We ran r2SCAN on HSE06 geometries on an interstitial Ti atom in diamond cubic elemental silicon (charge 0, spin 1, about C3v symmetry, nucleus: Si with 4 Si at 2.33 to 2.36 Å, 4.8 Å from the atom with the most spin, mean of 3 alike) (remark: the ground state is unsure) and found that its atomic spin population (Voronoi partitioning) is 0.008 electrons. When Hf at the Al position paired with Ti at the Al position in wurtzite aluminium nitride (No. 186) (charge -1, spin 3/2, about C1 symmetry, nucleus: Hf with 4 N at 2.02 to 2.15 Å, part of the defect, 2.75 Å from the atom with the most spin) is calculated with DD-PBE0 on HSE06 geometries (remark: the ground state is unsure), the atomic spin population (Voronoi partitioning) is 0.456 electrons. When Y on Zr's site next to interstitial H in HfZrO4 (Pc) (polar orthorhombic phase, Hf and Zr in alternate (001) planes, charge +1, spin 1/2, about C1 symmetry, nucleus: Y with 8 O at 2.14 to 3.02 Å and 1 H at 2.74 Å, part of the defect, 2.4 Å from the atom with the most spin) is calculated with DD-PBE0 on HSE06 geometries (remark: a lower, rearranged state exists), the atomic spin population (Voronoi partitioning) is -0.001 electrons. When Ga at the Si position paired with Ga at the Si position in 4H-carborundum (4H polytype, charge -1, spin 1/2, on the hexagonal site of Si and the hexagonal site of Si, about Cs symmetry, nucleus: Si with 4 C at 1.83 to 1.89 Å, 1.83 Å from the atom with the most spin) is calculated with r2SCAN on HSE06 geometries, the atomic spin population (Voronoi partitioning) is 0.001 electrons. We ran r2SCAN on HSE06 geometries on a substitutional Sn impurity paired with a C vacancy in diamond (carbon) (charge +1, spin 1/2, about C2h symmetry, nucleus: C with 3 C at 1.51 Å and 1 Sn at 2.09 Å, with the most spin, mean of 2 alike) and found that its atomic spin population (Voronoi partitioning) is 0.225 electrons. We ran HSE06 on Al at the Si position paired with an interstitial H atom in HfSiO4 (hafnium orthosilicate) (No. 141) (charge -1, spin 1/2, about C1 symmetry, nucleus: Si with 4 O at 1.63 to 1.64 Å, 1.95 Å from the atom with the most spin) (remark: this charge is never the stable one) and found that its atomic spin population (Voronoi partitioning) is 0.003 electrons, its N_s↑ − N_s↓ in the atom's PAW sphere is -0.003 electrons, its integrated p spin density inside the atomic PAW sphere is -0.003 electrons and its d contribution to the site's PAW-sphere spin magnetisation is 0.004 electrons. When In at the Hf position paired with Ta at the Hf position in m-hafnium dioxide (charge -1, spin 1/2, about C1 symmetry, nucleus: Ta with 7 O at 2.01 to 2.23 Å, part of the defect and with the most spin) is calculated with PBEsol on HSE06 geometries, the atomic spin population (Voronoi partitioning) is 0.556 electrons. When C at the As position paired with antisite Ga on the As sublattice in ZB gallium(III) arsenide (charge 0, spin 1/2, about Cs symmetry, nucleus: Ga with 4 As at 2.45 to 2.46 Å, 6.17 Å from the atom with the most spin, mean of 2 alike) is calculated with r2SCAN on HSE06 geometries (remark: probably depends on the cell's size), the atomic spin population (Voronoi partitioning) is 0.017 electrons. We ran r2SCAN on HSE06 geometries on an interstitial vanadium atom in α-germanium (at the measured lattice, charge +1, spin 2, about Td symmetry, nucleus: Ge with 4 Ge at 2.45 to 2.51 Å and 1 V at 2.85 Å, 2.85 Å from the atom with the most spin, mean of 6 alike) (remark: a mean over unlike nuclei or directions) and found that its atomic spin population (Voronoi partitioning) is 0.069 electrons. When N at the O position paired with Y at the La position in hexagonal lanthanum(III) oxide (No. 164) (charge 0, spin 1/2, on the O site with 6 La at a mean 2.73 Å, about Cs symmetry, nucleus: La with 6 O at 2.36 to 2.72 Å and 1 N at 2.71 Å, 2.71 Å from the atom with the most spin, mean of 2 alike) is calculated with PBEsol on HSE06 geometries, the atomic spin population (Voronoi partitioning) is 0.013 electrons. We ran r2SCAN on HSE06 geometries on Ge at the Si position paired with antisite Si on the N sublattice in β-trisilicon tetranitride (charge +2, spin 1/2, on the N site with 3 Si at a mean 1.74 Å, about Cs symmetry, nucleus: Si with 3 N at 1.72 to 1.75 Å, 2.5 Å from the atom with the most spin, mean of 2 alike) and found that its atomic spin population (Voronoi partitioning) is 0.168 electrons. We ran DD-PBE0 on HSE06 geometries on F on O's site next to Ge on Y's site in cubic Y2O3 (Ia-3) (charge -1, spin 1/2, on the Y site with 6 O at a mean 2.28 Å, about C1 symmetry, nucleus: Y with 1 F at 2.22 Å and 5 O at 2.23 to 2.34 Å, 3.48 Å from the atom with the most spin) and found that its atomic spin population (Voronoi partitioning) is 0.057 electrons. When Mg on In's site next to a vacancy of P in zinc-blende InP (F-43m) (charge +1, spin 1/2, about C3v symmetry, nucleus: P with 4 In at 2.55 to 2.56 Å, 6.31 Å from the atom with the most spin, mean of 6 alike) is calculated with PBEsol on HSE06 geometries (remark: this charge is never the stable one), the atomic spin population (Voronoi partitioning) is 0.005 electrons. We ran PBEsol on HSE06 geometries on F at the O position paired with a vacant O site in zircon-type ZrSiO4 (charge -2, spin 1/2, about Cs symmetry, nucleus: Si with 4 O at 1.63 to 1.67 Å, 2.8 Å from the atom with the most spin) and found that its atomic spin population (Voronoi partitioning) is -0.006 electrons. We ran DD-PBE0 on HSE06 geometries on Si at the Ga position paired with Si at the Ga position in zinc-blende gallium(III) phosphide (charge +1, spin 1/2, about C2v symmetry, nucleus: P with 2 Si at 2.30 to 2.31 Å and 2 Ga at 2.42 Å, 2.3 Å from the atom with the most spin) and found that its atomic spin population (Voronoi partitioning) is 0.124 electrons.